Computed values

Task: estimate the r2SCAN result for titanium diffusion via vacancies in tantalum hemicarbide (#164) (Ta-site substitutional–vacancy pair, vacancy also on the Ta site).
Answer: local magnetic moment on Ti in the most stable configuration 0.26 Bohr magnetons, relaxation volume in the lowest-energy state -3.3 Å³ and shortest Ti–C interatomic distance in the most stable configuration 2.15 Å

Q: What does HSE06 on r2SCAN geometries give for a Zn atom (bonded to 5 O at 1.91 to 2.30 Å) in amorphous In-Ga-Zn oxide (In:Ga:Zn = 10:1:1) (defect-free, quenched sample 5) (remark: such values missed their lab check; a learned potential made the glass)?
A: The electric quadrupole interaction constant C_Q(⁶⁷Zn) is -27.4 MHz.

Task: estimate the LAK on r2SCAN geometries result for a Zn atom (bonded to 4 O; 2.66 Å from the defect) at an O vacancy holding one H (charge -1; as H on metal; the missing O was bonded to 3 In and 1 Zn; nearest metals In at 1.8 Å, In at 2.3 Å, Zn at 2.7 Å, In at 3.7 Å and In at 3.8 Å) in a-InZnO (In:Zn = 2:1) (remark: such values missed their lab check; a learned potential made the glass; it may ionize in a larger cell; metals trap two of the electrons, and in HSE06 such forms are almost never as stable as charge +1).
Answer: electric quadrupole interaction constant C_Q(⁶⁷Zn) 38.9 MHz

Task: estimate the r2SCAN ΔSCF on r2SCAN+rVV10 geometries result for a surface N atom (bonded to 2 H and Si, and to Hf of the adsorbate; donating an H bond to N; level with the adsorbate-free surface's top heavy atom; one of 2 alike) beside the adsorbed product of the step Hf-N-H* + TiCl4 → Hf-N-TiCl3* + HCl (earlier: HfCl4 binds at N-H and loses Cl as HCl, then NH3 replaces the grafted group's Cl with NH2, releasing HCl (three times)) on (0001) face of beta-Si<sub>3</sub>N<sub>4</sub> bearing 6.0 NH<sub>2</sub> and 6.0 NH species per square nanometre (θ = 0.67 nm⁻²) (remark: its lab check passed, but had no case like this; the product may have lower forms).
Answer: binding energy E<sub>b</sub> of the nitrogen 1s level with respect to the vacuum level of the surface without adsorbates (calibrated to one measured line) 402.21 eV, E<sub>B</sub>(N 1s) − E<sub>B</sub>(substrate N 1s) 1.79 eV, initial-state N 1s chemical shift referenced to the substrate signal 1.15 eV and final-state relaxation term in BE(N 1s) − BE(substrate N 1s) 0.64 eV

Task: estimate the HSE06 + a hydrogenic model with r2SCAN's band mass result for Ba<sub>Sb</sub> in BiSbTe<sub>3</sub> (#10) (alloy with an ordered atomic arrangement) (remark: an unsure finite-size correction; spin-orbit coupling matters here, and is left out; this method missed its lab check).
Answer: (0/-) level relative to the valence band maximum 0.00 eV and (0/-) level's depth below the conduction band minimum 0.63 eV

Q: What does B2GP-PLYP-D3(BJ)//ωB97X-D3(BJ) give for gaseous CoCp(C2Me2) (name: (2-butyne)(cyclopentadienyl)cobalt) (remark: the singlet is spin-contaminated, so the true gap may differ much; a ground state's spin is unsure; spin-contaminated)?
A: The singlet energy relative to the triplet (without ZPE) is -0.30 eV.

Q: What does PBEsol give for the band of the Ga-O stretch of OH bonded to Ga (the lower in wavenumber of 2 such; one mode per cell) at the reacting site before the step O-H* + Si(OEt)4 → O-Si(OEt)3* + EtOH on amorphous InGaZnO<sub>4</sub> with 6.9 OH/nm² (slab model with a cell area of 1.2 nm²) (remark: such values missed their lab check in r2SCAN+rVV10; one small patch, and a learned potential made the glass)?
A: The harm. freq. is 607 cm⁻¹.

Q: What does RPBE//rev-vdW-DF2 give for PH<sub>3</sub> on the (100) surface of rhodium (remark: the same calculation in rev-vdW-DF2 missed its lab check on binding energies)?
A: The adsorption Gibbs free energy ΔG<sub>ads</sub>(T, p) at T = 200 °C and p = 10 Pa, harmonic approximation is -0.05 eV, the adsorption Gibbs free energy ΔG<sub>ads</sub>(T, p) at T = 300 °C and p = 10 Pa, harmonic approximation is 0.16 eV and the adsorption Gibbs free energy ΔG<sub>ads</sub>(T, p) at T = 400 °C and p = 10 Pa, harmonic approximation is 0.38 eV.

Q: What does r2SCAN on r2SCAN+rVV10 geometries give for the reaction Si-O + HBr → Si-Br + H-O of one molecule with one Si-O bond in amorphous Si4O5N2 (at one 1.64 Å bond picked for a low transition state and for a low product, with the attacked Si bonded to 3 O and 1 N, and the leaving O to 2 Si at an angle of 94° to the bond) (remark: not checked against measurements; a learned potential made the glass)?
A: The reactant complex energy with respect to the isolated molecule and the empty glass is -0.08 eV.

Q: What does r2SCAN give for an O atom (bonded to 1 Ga and 3 Zn; 2.84 Å from the defect) at an O vacancy with one H 3.5 Å away (charge -1; as H on metal; the missing O was bonded to 2 Ga and 1 Zn; the metals nearest to the vacant site are Ga at 1.3 Å, Ga at 1.8 Å, Zn at 2.1 Å, Ga at 3.2 Å and Ga at 3.5 Å) in a-GaZnO (Ga:Zn = 2:1) (remark: such values missed their lab check; a learned potential made the glass; metals trap two of the electrons)?
A: The ¹⁷O quadrupolar coupling constant C_Q is 2.13 MHz and the EFG tensor asymmetry is 0.73.

Task: estimate the PBEsol result for V at the Σ3 (112)[1-10] symmetric tilt grain boundary in bcc Mo (one solute atom per 0.73 nm²) (remark: the same calculation in r2SCAN missed its lab check).
Answer: impurity segregation energy from substitutional solution in bulk molybdenum, energetically most favourable site (negative if bound) 0.11 eV

Task: estimate the r2SCAN+rVV10//rev-vdW-DF2 result for the step CH<sub>3</sub>CH(CH<sub>3</sub>)OH* → CH<sub>3</sub>CH(CH<sub>3</sub>)O* + H* on hfac-precovered Ru(0001) (1.3 hfac/nm²) (1.59 nm² cell, hfac: hexafluoroacetylacetonate) (remark: the same calculation in rev-vdW-DF2 missed its lab check on clean surfaces' barriers; the barrier may be too high, as the path starts above the reactants' lowest state; the clean surface's cell may differ in width).
Answer: TS energy shift, covered minus clean surface, gas-referenced -0.12 eV

Q: What does r2SCAN+rVV10 on rev-vdW-DF2 geometries give for an ordered monolayer of the thiol C6HF5S (R-SH → RS* + ½ H2, R = pentafluorophenyl) on bare W(110) (4.04 molecules per nm², 2 per cell) (remark: not checked against measurements)?
A: The ΔE<sub>rxn</sub> per molecule (vs uncoated surface + gas, negative if favourable) is -2.88 eV and the WF of the uncoated surface is 5.02 eV.

Q: What does r2SCAN+rVV10 give for WCl5 adsorbed on chlorinated monoclinic HfO2(-111), with 2.3 terminal Cl and 6.9 bridging Cl per nm² (coverage 0.76 per nm², intact)?
A: The adsorbate net charge from Bader analysis is -0.08 e, the VL shift upon adsorption is 0.56 eV and the absolute Hirshfeld spin moment of the adsorbate is 0.99 Bohr magnetons.

Q: What does rev-vdW-DF2 give for Ni(Me-amd)2 adsorbed on Al/Ni-terminated NiAl(110) precovered with 7.3 CH3 per nm² (1.64 nm² cell, Me-amd: N,N'-dimethylacetamidinate) (remark: the surface itself rearranges; a bond is so stretched that an adsorbate may be little more than its pieces; the layer rearranges into a higher form than its reference, and a lower one may exist)?
A: The q<sub>ads</sub> (Bader) is -1.76 e, the work-function difference between the surface with and without the adsorbate is -1.03 eV and the ω<sub>max</sub> of the adsorbate (harmonic) is 3138 cm⁻¹.

Q: What does r2SCAN+rVV10 give for the etch step Cl2(g) → 2 Cl (together on the site's own Si), with the surface's Ge-Si (the named bond) and Si-Cl parted, and Ge-Cl formed (the first reaction of Cl2 near the Si-Ge back bond of (*Ge)(*Si)SiCl2; once the site has reacted with 1 Cl2) on Cl-terminated Si<sub>0.5</sub>Ge<sub>0.5</sub>(100)-(2×1) surface with one Cl per dimer atom (in-plane supercell area: 1.22 nm2) (remark: includes the strain of a crowded layer; one random arrangement of the alloy)?
A: The change in zero-point energy from the adsorbed state to the transition state is -0.01 eV, the zero-point contribution to the energy of the transition state above the separated reactants is 0.00 eV, the change in zero-point energy on adsorption, before reaction is 0.01 eV and the zero-point energy correction to the reaction energy, from separated reactants to product is 0.04 eV.

Task: estimate the r2SCAN+rVV10 result for one Xe atom in hydrogenated amorphous silicon carbide (SiC:H) with 42% H (modelled as Si40C44H60) (at one cell's bottleneck, in a ring of 9 Si and 9 C atoms, centred 1.31 Å from the nearest atom of the undisturbed glass, closest contact Xe to H 2.27 Å, at the transition state) (remark: the glass is a bond-switching model).
Answer: net atomic charge on Xe (Bader) 0.05 e, greatest distance moved by any atom of the glass 1.82 Å and glass strain energy 2.35 eV

Task: estimate the r2SCAN result for the H-decorated V_O near the interface between Al<sub>2</sub>O<sub>3</sub> and In<sub>0.5</sub>Ga<sub>0.5</sub>As(110) (0.3 Å inside the amorphous Al<sub>2</sub>O<sub>3</sub> layer, measured from interface 1 with the upper (110) face of In<sub>0.5</sub>Ga<sub>0.5</sub>As) (remark: one site in one model; includes a wider rearrangement of the stack; the passivant doesn't stay bonded at the defect; its depth differs with its charge; not checked against measurements).
Answer: E<sub>b</sub>,H (positive if bound) w.r.t. interstitial H 6.0 Å into amorphous Al<sub>2</sub>O<sub>3</sub> at E<sub>F</sub> = E<sub>V</sub>(In<sub>0.5</sub>Ga<sub>0.5</sub>As) 0.41 eV, H binding energy (positive if bound) relative to interstitial H 6.0 Å into amorphous Al<sub>2</sub>O<sub>3</sub>, Fermi level at mid-gap of In<sub>0.5</sub>Ga<sub>0.5</sub>As 0.21 eV and E<sub>b</sub>,H (positive if bound) w.r.t. interstitial H 6.0 Å into amorphous Al<sub>2</sub>O<sub>3</sub> at E<sub>F</sub> = E<sub>C</sub>(In<sub>0.5</sub>Ga<sub>0.5</sub>As) 0.02 eV

Q: What does PBEsol on HSE06 geometries give for the N<sub>O</sub>-Ga<sub>Zr</sub> complex in monoclinic zirconia (#14) (charge +3, spin 1/2, on the O site with 3 Zr at a mean 2.09 Å, about C1 symmetry, nucleus: Zr with 6 O at 2.00 to 2.29 Å and 1 N at 2.79 Å, 2.79 Å from the atom with the most spin)?
A: The C<sub>Q</sub>(⁹¹Zr) is 56.2 MHz and the net spin within the atom's Voronoi cell is 0.025 electrons.

Task: estimate the PBEsol result for the band of the Mo-Si stretch of Si bonded to Mo and three Si (mixed with the motion of the slab's own bonds; one mode per cell) at the reacting site after the step Si-H* + Mo(NtBu)2(NMe2)2 → Si-Mo(NtBu)2(NMe2)* + HNMe2 on Si(100)-(2×1), with one H on each dimer atom (1.2 nm² cell) (remark: not checked against measurements; the product may have lower forms).
Answer: IR intensity per cell with the field normal to the surface 0.0 km/mol

Q: What does PBEsol give for the Si vacancy on Pd-terminated Fe2P-type Pd2Si(11-20) (ideal cut, lowest-energy termination) (remark: the same calculation in r2SCAN missed its lab check on pure metals' adatoms; its lowest form is Pd vacancy plus Pd on Si's site; a lower path may exist; this ideal face wouldn't be stable in equilibrium; the crystal distorts easily, so it may depend on the cell)?
A: The E<sub>m</sub> (∥ [001]) is 0.74 eV, the sum of formation and migration energies for diffusion along [001], stoichiometric composition at 300 °C is 1.86 eV, the E<sub>m</sub> along [001] (from the lowest metastable state on the path) is 0.64 eV, the E<sub>TS</sub> − E(unreconstructed defect) for migration along [001] is 0.68 eV, the migration barrier perpendicular to [001] is 1.19 eV and the E<sub>f</sub> + E<sub>m</sub>, diffusion ⊥ [001], stoichiometric, 300 °C is 2.31 eV.

Task: estimate the HSE06-D3(BJ)//r2SCAN+rVV10 result for the reaction O-H* + InEt3 → O-InEt2* + C2H6 (first ligand exchange) on α-cristobalite SiO<sub>2</sub>(101) with a single-silanol surface concentration of 4.9 × 10¹⁴ cm⁻² (computational cell spanning 1.63 nm^2) (remark: r2SCAN+rVV10 missed its lab check on barriers).
Answer: activation energy from the adsorbed state 0.61 eV, ΔE‡ relative to separated reactants -0.44 eV, reverse activation energy relative to the adsorbed products 1.87 eV and overall energy barrier including desorption (largest rise from any state to a subsequent one) 0.61 eV

Q: What does HSE06 give for Ga interstitial near the amorphous HfO<sub>2</sub>/amorphous InGaZn<sub>4</sub>O<sub>7</sub> interface (host a-HfO<sub>2</sub>, depth from interface 2: 0.1 Å, bonded neighbors: 5 O at q = +3, 5 O at q = +1) (remark: one site in one model)?
A: The spin-only total magnetic moment of the supercell, charge state +3 is 0.00 Bohr magnetons, the closest-neighbor bond length of the Ga atom, to O, charge state +3 is 1.871 Å and the IAO atomic charge of Ga for the defect in charge state +3 is 1.03 e.

Task: estimate the PBE0-D4//rev-vdW-DF2 result for solid C24H43O5Sb (SMILES CC[O][Sb]12([O]C(C(C)(C)C)=CC(C(C)(C)C)=[O+]1)[O]C(C(C)(C)C)=C[C-](C(C)(C)C)[O]2) (ordered model of a disordered molecular solid, C2/c symmetry, primitive-cell Z = 4) (remark: the same calculation in rev-vdW-DF2 missed its lab check on differences between like compounds).
Answer: static sublimation energy without vibrational contributions 124.0 kJ/mol, Δ<sub>sub</sub>H at 298 K (approximated by static Δ<sub>sub</sub>E − 2RT) 119.0 kJ/mol and D4 contribution to ΔE<sub>sub</sub> (static) 152.4 kJ/mol